Simulation summary

Ti$_2$MnTe$_6$, point defect $\mathrm{V_{Te}}^{0}$ (next to 1 Mn and 2 Ti) in a sheet, calculated in a cell of 27 atoms by LDA -> density of electronic states g(E) within roughly 0.4 eV on either side of the Fermi level 0.610 states/eV per atom, spin polarisation near the Fermi level -19.86 %, M$_{tot}$ per cell 8.006 μ_B, largest local magnetic moment (spin contribution) 2.900 μ_B
Sc$_{10}$Ga$_3$Sb$_3$ (space group P-62m, #189), point defect $\mathrm{Sb_{i}}^{0}$, calculated in a cell of 32 atoms by r²SCAN+SOC -> density of electronic states g(E) within roughly 0.4 eV on either side of the Fermi level 0.762 states/eV per atom
V3CrSnTe8 (space group R3m) by r²SCAN+rVV10 -> density of electronic states g(E) within roughly 0.4 eV on either side of the Fermi level 0.312 states/eV per atom, spin polarisation near the Fermi level 63.97 %, largest local magnetic moment (spin contribution) 3.333 μ_B
Ba$_3$Pt$_7$B$_2$ (space group C2/m, #12), point defect $\mathrm{Ga_{B}}$, 1 in every 6 substituted by PBEsol -> density of electronic states g(E) within roughly 0.4 eV on either side of the Fermi level 0.296 states/eV per atom
W$_2$Mo$_4$C$_5$Si (space group P3m1, #156), vanadium incorporated on the W sublattice (6-fold site), V doping level: 16.7% by HSE06 -> density of electronic states g(E) within roughly 0.4 eV on either side of the Fermi level 0.258 states/eV per atom
La$_4$HfAs$_5$ (space group I4, #79) by HISS (remark: doubtful: the cell isn't fully relaxed) -> density of electronic states g(E) within roughly 0.4 eV on either side of the Fermi level 0.194 states/eV per atom
Y$_3$GeTe$_2$ (space group C2/m, #12), point defect $\mathrm{Cl_{Te}}$ (site 1 of 3), 1 in every 12 substituted by LDA -> density of electronic states g(E) within roughly 0.4 eV on either side of the Fermi level 0.360 states/eV per atom
SnW$_3$Se$_8$ (space group P-3m1, #164) by rSCAN -> density of electronic states g(E) within roughly 0.4 eV on either side of the Fermi level 0.518 states/eV per atom
In$_2$CuAu$_3$Sn$_3$ (space group P3m1, #156), point defect $\mathrm{Mg_{In}}$ (4-fold site), 1 in every 8 substituted by r²SCAN+SOC -> density of electronic states g(E) within roughly 0.4 eV on either side of the Fermi level 0.335 states/eV per atom
SrRuP (space group P4/nmm, #129), point defect $\mathrm{V_{P}}^{0}$, calculated in a cell of 24 atoms by r²SCAN -> density of electronic states g(E) within roughly 0.4 eV on either side of the Fermi level 0.614 states/eV per atom
6R-TaS$_2$, point defect $\mathrm{As_{Ta}}$ (site 2 of 2), 1 in every 8 substituted by LDA+SOC -> density of electronic states g(E) within roughly 0.4 eV on either side of the Fermi level 0.366 states/eV per atom
Ta$_2$AlC MAX phase (space group P6$_3$/mmc, #194), point defect $\mathrm{Ti_{Ta}}$, 1 in every 16 substituted by r²SCAN -> density of electronic states g(E) within roughly 0.4 eV on either side of the Fermi level 0.289 states/eV per atom